Calculated properties

* PtMoS2Te2 (space group P3m1): PBE+SOC mean density of states in a window of roughly ±0.2 eV centred on EF 0.472 states/eV per atom
* Mn6SnGe (space group P4/mmm): GGA-PBEsol (remark: not the ground state) mean density of states in a window of roughly ±0.2 eV centred on EF 1.125 states/eV per atom, spin polarization around the Fermi energy 0.55 %, highest spin moment of any atom 2.107 μ_B
* SnSiGe2 (space group P63mc), -0.8% biaxial strain in the (0001) plane: GGA-PBEsol mean density of states in a window of roughly ±0.2 eV centred on EF 0.051 states/eV per atom, strain energy per atom 1.619 meV atom⁻¹, average in-plane normal stress (+ tensile, − compressive) -1.224 GPa
* Fe2SrP2 (space group I4/mmm), cell parameters taken from SrFe2As2: GGA-PBEsol mean density of states in a window of roughly ±0.2 eV centred on EF 0.454 states/eV per atom, isotropically averaged Drude plasma energy 3.161 eV, basal-plane Drude plasma energy ħω_p 3.246 eV, intraband plasma frequency ωp (E ∥ c) 2.983 eV, product of resistivity and electron mean free path, averaged over directions 20.30 10⁻¹⁶ Ω m², basal-plane ρλ 20.18 10⁻¹⁶ Ω m²
* B2NAs (space group P3m1): GFN1-xTB (tight binding) mean density of states in a window of roughly ±0.2 eV centred on EF 0.015 states/eV per atom
* L12 Ni3Si: WC (remark: doubtful) mean density of states in a window of roughly ±0.2 eV centred on EF 0.455 states/eV per atom
* SnAs2S2Te2 (space group I-4m2), cell parameters taken from SnIn2S2Te2: GGA-PBE mean density of states in a window of roughly ±0.2 eV centred on EF 0.678 states/eV per atom
* Pt3CoGe2Si2 (space group Pm), cell parameters taken from CoNi3Ge2Si2: GGA-PBEsol mean density of states in a window of roughly ±0.2 eV centred on EF 0.232 states/eV per atom